Ba<sub>3</sub>SiAlSn<sub>2</sub> [Imm2] by DFT-r2SCAN -> density of states within about 0.2 eV of the Fermi level 0.486 states/eV per atom, shear modulus (Hill average) 22.22 GPa, Young's modulus (Hill average) 54.97 GPa, Poisson's ratio (Hill average) 0.237, longitudinal speed of sound in a polycrystal 3.654 km/s, transverse speed of sound in a polycrystal 2.146 km/s
LiAgSnN<sub>2</sub> [P-4m2] by DFT (LDA) (remark: doubtful: it includes the strain energy of another functional's geometry) -> formation energy 0.14 eV per atom